Simulation summary

crystal & system & functional & remark & result \\
\hline
amorphous In-Ga-Zn-O (In:Ga:Zn = 2:1:2) & H on metal at an O vacancy holding one H (charge -1; with two electrons trapped on metals) & HSE06 on r2SCAN geometries & such values missed their lab check, which had only other elements; a learned potential made the glass; most sites may ionize in a larger cell; some sites aren't minima in HSE06; some sites include a lasting rearrangement of the glass; most sites are probably less stable than at charge +1 & size of the quadrupole coupling C_Q of ²H (mean over the 5 sites where it's bonded to 2 In and 1 Zn) 0.047 MHz; size of the quadrupole coupling C_Q of ²H (mean over the 3 sites where it's bonded to 2 Zn) 0.065 MHz \\
amorphous In-Ga-Zn oxide (In:Ga:Zn = 1:1:2) & H on metal at an O vacancy holding one H (charge -1; with two electrons trapped on metals) & r2SCAN & such values missed their lab check, which had only other elements; a learned potential made the glass; most sites may ionize in a larger cell; some sites include a lasting rearrangement of the glass; most sites are probably less stable than at charge +1 & size of the quadrupole coupling C_Q of ²H (mean over the 7 sites where it's bonded to 2 Zn) 0.052 MHz \\
amorphous In-Ga-Zn-O (In:Ga:Zn = 1:2:1) & H on metal at an O vacancy holding one H (charge +1) & HSE06 on r2SCAN geometries & such values missed their lab check, which had only other elements; a learned potential made the glass; some sites include a lasting rearrangement of the glass & size of the quadrupole coupling C_Q of ²H (mean over 24 sites) 0.070 MHz; size of the quadrupole coupling C_Q of ²H (lowest of 24 sites) 0.042 MHz; size of the quadrupole coupling C_Q of ²H (highest of 24 sites) 0.092 MHz; scatter (1σ) of the size of the quadrupole coupling C_Q of ²H (over 24 sites) 0.013 MHz; size of the quadrupole coupling C_Q of ²H (mean over the 8 sites where it's bonded to 1 Ga) 0.074 MHz; size of the quadrupole coupling C_Q of ²H (mean over the 3 sites where it's bonded to 1 Ga and 1 Zn) 0.077 MHz \\
amorphous In-Ga-Zn-O (In:Ga:Zn = 3:2:1) & H on metal at an O vacancy holding one H (charge +1) & LAK on r2SCAN geometries & such values missed their lab check, which had only other elements; a learned potential made the glass; some sites include a lasting rearrangement of the glass & size of the quadrupole coupling C_Q of ²H (mean over 25 sites) 0.057 MHz; size of the quadrupole coupling C_Q of ²H (lowest of 25 sites) 0.021 MHz; size of the quadrupole coupling C_Q of ²H (highest of 25 sites) 0.093 MHz; scatter (1σ) of the size of the quadrupole coupling C_Q of ²H (over 25 sites) 0.020 MHz; size of the quadrupole coupling C_Q of ²H (mean over the 3 sites where it's bonded to 1 Ga and 1 Zn) 0.082 MHz; size of the quadrupole coupling C_Q of ²H (mean over the 7 sites where it's bonded to 2 In) 0.044 MHz \\